DFT results

crystal; space group; system; theory; remark; result
MgMoN2; P63/mmc; -; HSE06 hybrid DFT; -; calculated band gap 1.3 eV
Cs2AgCl (cesium silver chloride); Cmcm; -; DFT-LDA; -; formation energy -1.1 eV/atom
Y4PdCu2Zn; R-3m; -; DFT (PBEsol); without LO-TO splitting; highest zone-center phonon frequency 167 cm-1
NaAlSe2 (sodium aluminum selenide); P-3m1; -; HSE06 hybrid DFT; without LO-TO splitting; highest zone-center phonon frequency 391 cm-1
RuFe2ZnC (ruthenium iron zinc carbide); P4/mmm; -; MACE-MPA-0 (machine-learned potential); -; formation energy 0.0 eV/atom
carbon dioxide; Cmce; pressurized to 0.5 GPa; r²SCAN+rVV10; -; hole mass (harmonic mean over directions) 2.551 m_e
intermetallic Co8Ni; I4/mmm; -; r²SCAN+rVV10; -; net magnetic moment 1.7 μB/atom
In3GaS4 (indium gallium sulfide); Cm; -; TPSSh; -; calculated smallest direct gap 1.584 eV